Simulation summary

Within ωB97M-V/SMD//B3LYP-D4, the aqueous cleavage of the Ge-O bond of Ge(OH)2F-OSiH3 (a cluster model of SiGe's oxide) by HF (3 further explicit waters, etchant at 1 mol/L, associative path) (remark: this method missed its lab check) is found to have an E<sub>el</sub>(reactant complex) − E<sub>el</sub>(separated reactants) of -39.0 kJ/mol, an electronic energy of TS1 (Ge–F bond formation and H transfer) relative to the separated reactants of -40.2 kJ/mol, an electronic energy of the first intermediate (adduct) relative to the separated reactants of -76.4 kJ/mol, an electronic energy of the second transition state relative to the separated reactants (Ge-O forms and H transfer) of -41.8 kJ/mol, a ΔE<sub>el</sub>(separated reactants → adduct IM2) of -73.0 kJ/mol and an E(TS3) − E(separated reactants) for the step with 2 H transfers of -42.7 kJ/mol.
Within transition-state theory on rev-vdW-DF2//r2SCAN+rVV10, the reaction [C2H5O]* + MoF6 → F* + [C2H5O]MoF5 at a full inhibitor layer of ethanol (bound by EtOH + OH* → C2H5O* + H2O; 5.4 per nm²), less one molecule per cell, on a-Al<sub>2</sub>O<sub>3</sub> slab with 7.2 surface OH per nm² (1.11 nm² surface unit cell, gas-phase pressure of 10 Pa) (remark: not checked against measurements; from a constrained structure, not a true saddle; one patch of a glass that a learned potential made; the slab has a lower form; with estimated vibrations) is found to have a log10 of the net rate per site in s⁻¹ at 250 °C, ignoring competing reactions of 0.4, a log10 of the net rate per site in s⁻¹ at 400 °C, ignoring competing reactions of 0.1 and a log10 of the net rate per site in s⁻¹ at 550 °C, ignoring competing reactions of -0.1.